- Y3Au5 (P-62m), (10-10) surface, 6.3 Å film: DFT-PBEsol work function 3.6 eV
- Pt3Ag (R-3m), (11-20) surface, 8.3 Å film: v2-sregTM work function 5.0 eV
- cubic ScAgZnAl(110) (F-43m, No. 216), thickness t = 6.8 Å: r2SCAN+SOC work function 4.2 eV
- orthorhombic ordered Hf1.5Zr0.5Co(110) (Pmc21, No. 26), thickness t = 11.4 Å: hybrid DFT (HSE06) work function 3.4 eV
- orthorhombic Cs2Ni3S4(110) (Fmmm, No. 69), thickness t = 10.1 Å: hybrid DFT (HSE06) (remark: doubtful: the run may have ended in a false, metastable or unconverged electronic or spin state) work function 3.5 eV
- TiIrAl2, (100) film, around 8 Å in thickness: DFT (r2SCAN) work function 4.4 eV
- Y2ScRh3, (010) film, about 14 Å thick ({110} on the underlying cubic axes): optB88-vdW work function 3.7 eV
- Ta2Mo3S10, neutral S vacancy (site 1 of 5) in a sheet, 30-atom cell: DFT (r2SCAN) work function 5.8 eV
- Hf4S7Se, neutral S vacancy (site 2 of 7) in a sheet, 36-atom cell: DFT-PBEsol work function 4.9 eV
- monoclinic PdGa3Sn(010) (P21/m, No. 11), thickness t = 7.8 Å: HSEsol work function 4.3 eV
- ThN, (001) film, about 13 Å thick: HISS work function 1.7 eV
- tetragonal MgZrZn2(110) (P4/mmm, No. 123), thickness t = 4.4 Å: DFT (r2SCAN) work function 3.5 eV